DFT results

| Formula | Symmetry | Case | Method | Remark | Result |
|---|---|---|---|---|---|
| sapphire (Al2O3) | - | substitutional Si impurity at the Al site paired with a substitutional C impurity at the Al site, ground-state configuration in each charge state | DFT-HSE06 | not checked against measurements | formation energy relative to the unstrained crystal at -1.5% hydrostatic volume strain, charge +2, Fermi energy at the valence band edge -33 meV; formation energy relative to the unstrained crystal at +1.5% hydrostatic volume strain, charge +2, Fermi energy at the valence band edge 23 meV; strain-induced shift in formation energy under -2% in-plane biaxial strain on (001), q = +2, E_F = E_VBM -256 meV; strain-induced shift in formation energy under +2% in-plane biaxial strain on (001), q = +2, E_F = E_VBM 613 meV; ΔE_f (q = +2, E_F = E_VBM) at -1% strain under uniaxial stress along [100] -41 meV; ΔE_f (q = +2, E_F = E_VBM) at +1% strain under uniaxial stress along [100] 111 meV |
| α-quartz SiO2 | No. 154 | substitutional Zr impurity at the Si site paired with a substitutional N impurity at the O site, ground-state configuration in each charge state | DFT-HSE06 | depends on the cell's size; not checked against measurements | formation energy relative to the unstrained crystal at -1.5% hydrostatic volume strain, charge +1, Fermi energy at the valence band edge 25 meV; formation energy relative to the unstrained crystal at +1.5% hydrostatic volume strain, charge +1, Fermi energy at the valence band edge -10 meV; strain-induced shift in formation energy under -2% in-plane biaxial strain on (001), q = +1, E_F = E_VBM 196 meV; strain-induced shift in formation energy under +2% in-plane biaxial strain on (001), q = +1, E_F = E_VBM -114 meV; strain-induced shift in formation energy for the lowest-energy defect orientation, uniaxial stress along [100], -1% strain, q = +1, E_F = E_VBM -43 meV; strain-induced shift in formation energy for the lowest-energy defect orientation, uniaxial stress along [100], +1% strain, q = +1, E_F = E_VBM -100 meV |
| hexagonal La2O3 | No. 164 | interstitial O paired with a substitutional Ge impurity at the La site, ground-state configuration in each charge state | DFT-HSE06 | the pair may not be bound; not checked against measurements | formation energy relative to the unstrained crystal at -1.5% hydrostatic volume strain, charge +1, Fermi energy at the valence band edge 7 meV; formation energy relative to the unstrained crystal at +1.5% hydrostatic volume strain, charge +1, Fermi energy at the valence band edge -17 meV; strain-induced shift in formation energy under -2% in-plane biaxial strain on (001), q = +1, E_F = E_VBM -397 meV; strain-induced shift in formation energy under +2% in-plane biaxial strain on (001), q = +1, E_F = E_VBM 358 meV; strain-induced shift in formation energy for the lowest-energy defect orientation, uniaxial stress along [100], -1% strain, q = +1, E_F = E_VBM -40 meV; strain-induced shift in formation energy for the lowest-energy defect orientation, uniaxial stress along [100], +1% strain, q = +1, E_F = E_VBM -37 meV |
| β-Si3N4 | P63/m | Al on Si's site next to C on N's site, in its lowest form at each charge | DFT-HSE06 | the supercell may bias an open shell's anisotropy; not checked against measurements | formation energy relative to the unstrained crystal at -1.5% hydrostatic volume strain, charge +1, Fermi energy at the valence band edge 134 meV; formation energy relative to the unstrained crystal at +1.5% hydrostatic volume strain, charge +1, Fermi energy at the valence band edge -142 meV; strain-induced shift in formation energy under -2% in-plane biaxial strain on (001), q = +1, E_F = E_VBM 551 meV; strain-induced shift in formation energy under +2% in-plane biaxial strain on (001), q = +1, E_F = E_VBM -685 meV; strain-induced shift in formation energy for the lowest-energy defect orientation, uniaxial stress along [100], -1% strain, q = +1, E_F = E_VBM 44 meV; strain-induced shift in formation energy for the lowest-energy defect orientation, uniaxial stress along [100], +1% strain, q = +1, E_F = E_VBM -136 meV |
| CaF2 | No. 225 | substitutional Y impurity at the Ca site paired with a substitutional O impurity at the F site, ground-state configuration in each charge state | DFT-HSE06 | not checked against measurements | change in defect formation energy at -1.5% volumetric strain under hydrostatic deformation, charge state 0 1 meV; change in defect formation energy at +1.5% volumetric strain under hydrostatic deformation, charge state 0 1 meV; ΔE_f at -2% biaxial strain in the (001) plane, lowest-energy defect orientation, q = 0 7 meV; ΔE_f at +2% biaxial strain in the (001) plane, lowest-energy defect orientation, q = 0 6 meV; ΔE_form (-1% strain, uniaxial stress ∥ [110], q = 0, most stable orientation) 0 meV; ΔE_form (+1% strain, uniaxial stress ∥ [110], q = 0, most stable orientation) 0 meV |
| wurtzite AlN | P63mc | Sc on Al's site next to Ti on Al's site, in its lowest form at each charge | DFT-HSE06 | not checked against measurements | formation energy relative to the unstrained crystal at -1.5% hydrostatic volume strain, charge +1, Fermi energy at the valence band edge 193 meV; formation energy relative to the unstrained crystal at +1.5% hydrostatic volume strain, charge +1, Fermi energy at the valence band edge -187 meV; strain-induced shift in formation energy under -2% in-plane biaxial strain on (001), q = +1, E_F = E_VBM 336 meV; strain-induced shift in formation energy under +2% in-plane biaxial strain on (001), q = +1, E_F = E_VBM -355 meV; strain-induced shift in formation energy for the lowest-energy defect orientation, uniaxial stress along [100], -1% strain, q = +1, E_F = E_VBM 50 meV; strain-induced shift in formation energy for the lowest-energy defect orientation, uniaxial stress along [100], +1% strain, q = +1, E_F = E_VBM -64 meV |
| rutile SnO2 | P42/mnm | Re on Sn's site, in its lowest form at each charge | DFT-HSE06 | the supercell may bias an open shell's anisotropy; not checked against measurements | change in defect formation energy at -1.5% volumetric strain under hydrostatic deformation, charge state 0 -39 meV; change in defect formation energy at +1.5% volumetric strain under hydrostatic deformation, charge state 0 39 meV; strain-induced shift in formation energy under -2% in-plane biaxial strain on (001), charge state q = 0 -80 meV; strain-induced shift in formation energy under +2% in-plane biaxial strain on (001), charge state q = 0 85 meV; change in defect formation energy at -1% strain under uniaxial stress along [100], charge state 0 -9 meV; change in defect formation energy at +1% strain under uniaxial stress along [100], charge state 0 8 meV |
| 4H-SiC | P63mc | Be on Si's site next to Be on Si's site, in its lowest form at each charge | DFT-HSE06 | the pair may not be bound; not checked against measurements | formation energy relative to the unstrained crystal at -1.5% hydrostatic volume strain, charge -2, Fermi energy at the valence band edge -20 meV; formation energy relative to the unstrained crystal at +1.5% hydrostatic volume strain, charge -2, Fermi energy at the valence band edge 8 meV; strain-induced shift in formation energy under -2% in-plane biaxial strain on (001), q = -2, E_F = E_VBM -356 meV; strain-induced shift in formation energy under +2% in-plane biaxial strain on (001), q = -2, E_F = E_VBM -155 meV; strain-induced shift in formation energy for the lowest-energy defect orientation, uniaxial stress along [100], -1% strain, q = -2, E_F = E_VBM -238 meV; strain-induced shift in formation energy for the lowest-energy defect orientation, uniaxial stress along [100], +1% strain, q = -2, E_F = E_VBM -106 meV |
| cubic diamond (C) | - | Be at a substitutional site paired with Al at a substitutional site, ground-state configuration in each charge state | DFT-HSE06 | - | formation energy relative to the unstrained crystal at -1.5% hydrostatic volume strain, charge -1, Fermi energy at the valence band edge 438 meV; formation energy relative to the unstrained crystal at +1.5% hydrostatic volume strain, charge -1, Fermi energy at the valence band edge -436 meV; formation energy shift for q = -1 at E_F = E_V under -2% in-plane biaxial strain on (001), energetically preferred orientation 850 meV; formation energy shift for q = -1 at E_F = E_V under +2% in-plane biaxial strain on (001), energetically preferred orientation -1309 meV; strain-induced shift in formation energy for the lowest-energy defect orientation, uniaxial stress along [110], -1% strain, q = -1, E_F = E_VBM 82 meV; strain-induced shift in formation energy for the lowest-energy defect orientation, uniaxial stress along [110], +1% strain, q = -1, E_F = E_VBM -427 meV |
| zinc-blende GaAs | F-43m | Se on As's site next to a vacancy of Ga, in its lowest form at each charge | DFT-HSE06 | - | formation energy relative to the unstrained crystal at -1.5% hydrostatic volume strain, charge -1, Fermi energy at the valence band edge -86 meV; formation energy relative to the unstrained crystal at +1.5% hydrostatic volume strain, charge -1, Fermi energy at the valence band edge 65 meV; formation energy shift for q = -1 at E_F = E_V under +2% in-plane biaxial strain on (001), energetically preferred orientation -99 meV; strain-induced shift in formation energy for the lowest-energy defect orientation, uniaxial stress along [110], -1% strain, q = -1, E_F = E_VBM -130 meV; strain-induced shift in formation energy for the lowest-energy defect orientation, uniaxial stress along [110], +1% strain, q = -1, E_F = E_VBM -28 meV |
| monoclinic HfO2 | No. 14 | substitutional Ti impurity at the Hf site paired with a substitutional Lu impurity at the Hf site, ground-state configuration in each charge state | DFT-HSE06 | the supercell may bias an open shell's anisotropy; not checked against measurements | formation energy relative to the unstrained crystal at -1.5% hydrostatic volume strain, charge +1, Fermi energy at the valence band edge -6 meV; formation energy relative to the unstrained crystal at +1.5% hydrostatic volume strain, charge +1, Fermi energy at the valence band edge -21 meV; strain-induced shift in formation energy under -2% in-plane biaxial strain on (001), q = +1, E_F = E_VBM 30 meV; strain-induced shift in formation energy under +2% in-plane biaxial strain on (001), q = +1, E_F = E_VBM -123 meV; ΔE_f (q = +1, E_F = E_VBM) at -1% strain under uniaxial stress along [100] 13 meV; ΔE_f (q = +1, E_F = E_VBM) at +1% strain under uniaxial stress along [100] -24 meV |
| wurtzite GaN | - | substitutional Zn impurity at the Ga site paired with a substitutional As impurity at the N site, ground-state configuration in each charge state | DFT-HSE06 | the spin is unsure; not checked against measurements | formation energy relative to the unstrained crystal at -1.5% hydrostatic volume strain, charge +1, Fermi energy at the valence band edge 312 meV; formation energy relative to the unstrained crystal at +1.5% hydrostatic volume strain, charge +1, Fermi energy at the valence band edge -305 meV; strain-induced shift in formation energy under -2% in-plane biaxial strain on (001), q = +1, E_F = E_VBM 500 meV; strain-induced shift in formation energy for the lowest-energy defect orientation, uniaxial stress along [100], -1% strain, q = +1, E_F = E_VBM 73 meV; strain-induced shift in formation energy for the lowest-energy defect orientation, uniaxial stress along [100], +1% strain, q = +1, E_F = E_VBM -132 meV |